First-principles data

r2SCAN gives monoclinic U2Au3Ga (C2/c) a largest atomic moment of 2.52 μB, a magnetisation of 0.00 T, a size of the spin polarisation at Fermi level of 0.00 % and a lead of parallel spins over the best other order of -23 meV per magnetic atom.
r2SCAN predicts that triclinic PdSc8In7F48 (P-1) (remark: the magnetic order is undecided) has a largest atomic moment of 0.64 μB, a magnetisation of 0.01 T and a lead of parallel spins over the best other order of 0.0 meV per magnetic atom.
r2SCAN+rVV10 gives Fe2Ga2Se5 (C2/m) a largest atomic moment of 3.35 μB, a magnetisation of 0.00 T and a lead of parallel spins over the best other order of -118 meV per magnetic atom.
r2SCAN gives CuNiSe2 (P3m1) (remark: the magnetic order is undecided) a largest atomic moment of 1.05 μB, a magnetisation of 0.00 T, a size of the spin polarisation at Fermi level of 0.00 % and a lead of parallel spins over the best other order of -5 meV per magnetic atom.
r2SCAN+U predicts that triclinic BaV4O10 (P-1) (remark: the magnetic order is undecided) has a largest atomic moment of 0.67 μB, a magnetisation of 0.12 T and a lead of parallel spins over the best other order of 0.0 meV per magnetic atom.
r2SCAN predicts that orthorhombic La3Co2Al3 (Cmcm) has a largest atomic moment of 1.41 μB, a magnetisation of 0.14 T, a size of the spin polarisation at Fermi level of 25 % and a lead of parallel spins over the best other order of 6 meV per magnetic atom.
r2SCAN+U gives K4CoMo3O12 (P-1) a largest atomic moment of 2.54 μB, a magnetisation of 0.00 T and a lead of parallel spins over the best other order of -1 meV per magnetic atom.
r2SCAN+U gives triclinic Cu16CoIn7O32 (P1) a largest atomic moment of 2.66 μB, a magnetisation of 0.00 T and a lead of parallel spins over the best other order of -24 meV per magnetic atom.
r2SCAN predicts that rhombohedral YBi3Ru4O14 (R-3m) (remark: the magnetic order is undecided) has a largest atomic moment of 1.07 μB, a magnetisation of 0.01 T and a size of the spin polarisation at Fermi level of 19 %.
r2SCAN gives EuY (P-3m1) a largest atomic moment of 7.38 μB, a magnetisation of 1.16 T, a size of the spin polarisation at Fermi level of 62 % and a lead of parallel spins over the best other order of 9 meV per magnetic atom.
r2SCAN predicts that Ba3Ru2O8 (C2/m) (remark: the magnetic order is undecided) has a largest atomic moment of 0.43 μB and a magnetisation of 0.00 T.
HSE06 gives jimboite (Mn3(BO3)2) a largest atomic moment of 4.26 μB, a magnetisation of 0.00 T and a lead of parallel spins over the best other order of -26 meV per magnetic atom.
r2SCAN predicts that orthorhombic Ti5Sn (Cmmm) has a largest atomic moment of 0.98 μB, a magnetisation of 0.00 T, a size of the spin polarisation at Fermi level of 0.00 % and a lead of parallel spins over the best other order of -40 meV per magnetic atom.
r2SCAN predicts that monoclinic PuSb3 (C2/m) has a largest atomic moment of 5.16 μB, a magnetisation of 0.00 T, a size of the spin polarisation at Fermi level of 0.00 % and a lead of parallel spins over the best other order of -47 meV per magnetic atom.
r2SCAN predicts that Sr4BiNbV6O22 (P1) (remark: the magnetic order is undecided) has a largest atomic moment of 0.57 μB, a magnetisation of 0.05 T and a lead of parallel spins over the best other order of 0.0 meV per magnetic atom.
r2SCAN predicts that orthorhombic GdScO3 (Ibca) has a largest atomic moment of 6.83 μB, a magnetisation of 0.00 T and a lead of parallel spins over the best other order of -3 meV per magnetic atom.